* Hg2SnSiAs4 (No. 121): PET-MAD-S 1.6 (machine-learned potential) formation energy -0.02 eV per atom
* ScInCr2O8 (No. 164): optB88-vdW theoretical smallest direct gap 1.541 eV
* B3NAs2 (P3m1): r²SCAN volume 11.2 Å³ per atom
* LiTiNO (No. 59): r2SCAN-L hole mass (harmonic mean over directions) 0.388 m_e
* FePd7 (Fm-3m), +1.5% biaxial strain in the (110) plane: MEAM (force field) energy relative to the unstrained cell 4.972 meV/atom, mean in-plane stress, positive in tension 3.640 GPa
* Gd4PdO7 (No. 12): SevenNet-0 (machine-learned potential) shear modulus (Hill average) 43.21 GPa, Young's modulus (Hill average) 115.8 GPa, Poisson's ratio (Hill average) 0.341, longitudinal speed of sound in a polycrystal 4.642 km/s, transverse speed of sound in a polycrystal 2.283 km/s, elastic Debye temperature 315.6 K
* Hg4Zn3Te7 (R3m), R3m order with 43% unlike pairs: Stillinger-Weber (force field) energy relative to the R3m order with 29% unlike pairs -0.051 meV/atom
* Y4Hf3Zr3O18 (Cm): DD-r2SCANH theoretical smallest direct gap 5.331 eV